First-principles data

Formula  Case  Functional  Remark  Result
α-cristobalite SiO$_2$(101) with 4.9 Q³ silanols/nm²  Al atom (in C2H6Al; bonded to H and C, and to 2 O of the surface) of the adsorbed product of the step O-AlEt2* → O-AlHEt* + CH2=CH2 (earlier: AlEt3 monomer binds at O-H and loses Et as C2H6), coverage 0.61 per nm²  HSE06 ΔSCF on r2SCAN+rVV10 geometries  not checked against measurements; the product may have lower forms  core-level Al 2p3/2 binding-energy shift (relative to Al bonded to 3 C in gaseous AlEt3) 0.29 eV
Si dangling-bond defect backed by Ge, O and Si, one each, near the interface of HfO$_2$/SiO$_2$ on Si$_{0.5}$Ge$_{0.5}$(001) strained to Si  0.4 Å into the Si0.5Ge0.5 from interface 4, the lower (001) face of Si0.5Ge0.5 against SiO2, total charge 0, reaction: among the atoms of Si• + HF, a step that breaks Hf-F and forms Si-F  HISS  one path at one site in one model; the products have a lower arrangement; not checked against measurements  energy of the final state relative to the neutral dangling bond alone and HF in the gas -1.19 eV
amorphous In-Zn oxide (In:Zn = 1:1)  Zn atom (neighbours O at 1.92, 1.94 and 2.03 Å; H at 1.77 Å; nearest metal Zn at 2.73 Å; 1.77 Å from the defect) at an O vacancy holding one H (charge +1; as H on metal; the missing O was bonded to 1 In and 3 Zn; nearest metals Zn at 2.0 Å, In at 2.2 Å, Zn at 2.3 Å, In at 3.0 Å and Zn at 3.1 Å)  LAK on r2SCAN geometries  such values missed their lab check; a learned potential made the glass; includes a lasting rearrangement of the glass  quadrupole coupling C_Q of ⁶⁷Zn -13.6 MHz; field-gradient asymmetry η 0.50
diffusion of subsurface N toward the W(110) surface  the most weakly bound atom of an adsorbed layer of 10.5 N atoms/nm² (6 per cell), with the others left on the surface, from its most stable site up to 2.15 Å deep to that on the surface  rev-vdW-DF2 + harmonic transition-state theory  not checked against measurements; the saddle leads to a state with another adatom moved  log10 of the rate constant in s⁻¹ (200 °C) -0.2; log10 of the rate constant in s⁻¹ (300 °C) 2.1; log10 of the rate constant in s⁻¹ (400 °C) 3.7
WSe$_2$ monolayer on a polar CuBiP$_2$Se$_6$ monolayer  2×2 on 1×1 cells, the polar layer strained to fit, as the polar layer's dipole switches from away from WSe2 to toward it  rev-vdW-DF2  not checked against measurements  change in the electrostatic potential step (vacuum above minus below) 0.638 V; change in the mean electrostatic potential at WSe2's atoms relative to the polar layer's 0.339 V
Mg on Hf's site near the interface of amorphous HfO2 on amorphous SiO2  0.2 Å into the amorphous SiO2 from interface 2, at a site bonded to 7 O  HISS  one site in one model; a metastable level in HSE06; not converged with the cell's size; the same calculation in HSE06 missed its lab check  transition level above valence band of amorphous HfO2 (-1/-2) 1.25 eV
porous organosilicate glass (SiCOH) with a CH3:Si ratio of 2:3 (Si$_{27}$C$_{18}$O$_{45}$H$_{54}$ model)  reaction Si-CH3 + H2S → Si-SH + CH4 of one molecule with one Si-CH3 bond, at one 1.84 Å bond picked for a low product, with the attacked Si bonded to 3 O and 1 C, and the leaving C to 3 H and 1 Si at angles of 109°, 111° and 113° to the bond  r2SCAN on r2SCAN+rVV10 geometries  the same calculation in r2SCAN+rVV10 missed its lab check on reaction energies; the glass is a bond-switching model  reaction energy (from the free gas and the empty glass, with the by-product removed to the gas, negative if favourable) -0.69 eV
a shorted capacitor of tetragonal (P4mm) PbTiO3 (001) between Ru-ended RuAl(001) electrodes  16 cation planes thick, ending in TiO2 below and PbO above, CsCl-type RuAl strained to fit the film, abrupt single-domain model, polarized away from the top interface, planes counted from the interface that the polarization points away from  r2SCAN+rVV10  not checked against measurements; the electrode is strained by up to 8.0%  density of states at the Fermi level in cation plane 7 0.00014 per eV per cation; density of states at the Fermi level in cation plane 8 0.0089 per eV per cation; density of states at the Fermi level in cation plane 9 0.00052 per eV per cation; density of states at the Fermi level in cation plane 10 0.050 per eV per cation; density of states at the Fermi level in cation plane 11 0.0016 per eV per cation; density of states at the Fermi level in cation plane 12 0.17 per eV per cation